{"formula": "θ-Al2O3", "case": "N substituting for O paired with a H interstitial, charge +1, spin 1/2, on the O site with 3 Al at a mean 1.79 Å, about C1 symmetry, nucleus: Al with 3 O at 1.72 to 1.85 Å and 1 N at 1.82 Å, 1.82 Å from the atom with the most spin", "xc": "HSE06 hybrid DFT", "remark": "this charge is never the stable one; the isotropic part lacks core polarization", "principal ²⁷Al hyperfine value (smallest in size) [MHz]": -36.4, "principal ²⁷Al hyperfine value (middle in size) [MHz]": -37.4, "principal ²⁷Al hyperfine value (largest in size) [MHz]": -39.7}
{"formula": "N1 Ta1", "sg": "P-6m2", "case": "Fe diffusion via vacancies, substitutional on the N site, paired with V_N", "xc": "RPBE on r2SCAN geometries", "remark": "not checked against measurements; a lower path may be missing; activation energies built on it missed their lab check", "migration barrier (within the (001) plane) [eV]": 3.82, "upper bound on the migration barrier (in all three dimensions) [eV]": 5.70, "top of the highest hop in which the guest moves (above the lowest guest-vacancy pair) [eV]": 2.47}
{"formula": "OH-terminated amorphous InGaZnO4 (6.9 OH nm⁻²)", "case": "band of the antisymmetric deformation of SiH3 bonded to O (mixed with the bend of OH bonded to Ga and In; the higher in wavenumber of 2 such; one mode per cell) at the reacting site after the step O-H* + SiH3(NiPr2) → O-SiH3* + HNiPr2, 1.2 nm² surface cell", "xc": "r2SCAN+rVV10", "remark": "one small patch, and a learned potential made the glass; the product may have lower forms", "share of the named motion in the band [%]": 53}
{"formula": "fourth transition state in the aqueous cleavage of the Si-Sb bond of SiF3-SbH2 (a cluster model of antimony-doped silicon) by HF2⁻", "case": "3 further explicit waters, etchant at 1 mol/L, associative path; at this point: H transfer", "xc": "B3LYP-D4/C-PCM", "Si-Sb distance (bond to the leaving group) [Å]": 4.416, "magnitude of the imaginary frequency [cm-1]": 1218}
{"formula": "monoclinic HfO2", "sg": "P21/c", "case": "Si on Hf's site next to Ti on Hf's site, charge +1, spin 1/2, about C1 symmetry, nucleus: O with 3 Hf at 2.06 to 2.16 Å, 2.57 Å from the atom with the most spin", "xc": "PBEsol on HSE06 geometries", "remark": "a lower, rearranged state exists", "isotropic ¹⁷O hyperfine coupling a [MHz]": -4.86, "axial ¹⁷O hyperfine coupling b (A∥ = a + 2b) [MHz]": -3.07, "quadrupole coupling eQVzz/h of ¹⁷O [MHz]": -1.14, "net spin on the atom (in its Voronoi cell) [electrons]": 0.018}
{"formula": "PtAl2", "sg": "Fm-3m", "case": "S trapped at a vacancy of Pt, S next to 8 Al, including the vacancy's formation, S taken from H2S with release of H2, removed Pt referred to the pure element", "xc": "r2SCAN meta-GGA", "remark": "not checked against measurements", "solution energy (without zero-point energy) [eV]": 1.47, "solution energy (with zero-point energy) [eV]": 1.36}
{"formula": "In1 P1", "sg": "F-43m", "case": "recoiling In atom, 15.7 eV PKA bonded to 4 P, 144-atom supercell, 0 K, recoil along [0.27 -0.77 1], 48° from the direction to a bonded neighbor, impact parameter 1.0 Å relative to the In atom 4.0 Å ahead, single trajectory", "xc": "r2SCAN molecular dynamics", "kinetic energy of the struck atom (at 73.48 fs) [eV]": 3.20, "kinetic energy of the struck atom (at 113.64 fs) [eV]": 1.18, "kinetic energy of the struck atom (at 169.66 fs) [eV]": 0.49, "kinetic energy of the struck atom (at 247.92 fs) [eV]": 0.12, "kinetic energy of the struck atom (at 373.36 fs) [eV]": 0.23, "kinetic energy of the struck atom (at 561.2 fs) [eV]": 0.35}
{"formula": "Al7 B1 N8", "sg": "Cm", "case": "Nb substituting for Al, ordered compound, not a random alloy, Wyckoff site 4b, 4 × N at d_avg = 1.90 Å", "xc": "r2SCAN with HSE06 band edges", "remark": "such peaks were too low in GaN", "emission peak if radiative (hole capture at charge +1) [eV]": 1.79}
{"formula": "F_S in free-standing monolayer 2H-WS2 under 2% biaxial tensile strain", "xc": "HSE06 hybrid DFT", "highest stable charge [e]": 1, "lowest stable charge [e]": 0.00}
{"formula": "lithium- and aluminum-codoped wurtzite ZnO, with 8.33% and 8.33% of cation sites occupied, respectively", "case": "zero pressure, single Zn40Li4Al4O48 SQS realization, uniform (no nucleation or domain walls) switching through the layered hexagonal structure", "xc": "DFT (PBEsol)", "remark": "not checked against measurements", "switching barrier [meV per formula unit]": 77.4, "energy of the reversed state relative to the start, with the dopants left in place [meV per formula unit]": 0.1, "spontaneous polarization (half the charge switched along c) [μC/cm²]": 85.4}
{"formula": "amorphous In2O3", "case": "O atom (bonded to 3 In at 2.12 to 2.16 Å), quenched structure 7, no defects", "xc": "LAK on r2SCAN geometries", "remark": "such values missed their lab check; a learned potential made the glass", "quadrupole coupling C_Q of ¹⁷O [MHz]": 3.40}
{"formula": "slab model of the orthorhombic Pca21 Hf0.5Zr0.5O2 (101) surface (free-standing, 8 cation layers)", "case": "spontaneous polarization along c, Hf/Zr/Hf/Zr plane sequence, top and bottom surfaces each with 1 HF added per 37 Å²", "xc": "LDA on r2SCAN+rVV10 geometries", "remark": "not checked against measurements; includes the effect of the field from its faces' net charge; it may have no barrier to the lower form; only metastable", "excess energy per surface area (mean of both faces, relative to the crystal and free HF at 0 K) [J/m²]": 0.757, "energy relative to the bulk monoclinic (P21/c) phase and free HF at 0 K [meV per cation]": 260.8}